Simulation summary

wurtzite-structure Al0.75Sc0.25N with 12.5% cation-site occupancy by zirconium and 4.17% charge-compensating metal-site vacancies, no applied stress, one SQS realization with cell contents Al28Sc12Zr6N48 by HSE06 on r2SCAN+rVV10 geometries (remark: this method missed its lab check) → calculated band gap (counting any defect levels) 3.59 eV
Ga and Lu co-doped wurtzite AlN (12.5% and 12.5% of cation sites, respectively), no applied stress, one SQS realization with cell contents Al36Ga6Lu6N48 by DFT-PBEsol (remark: the same calculation in HSE06 missed its lab check) → calculated band gap (counting any defect levels) 3.27 eV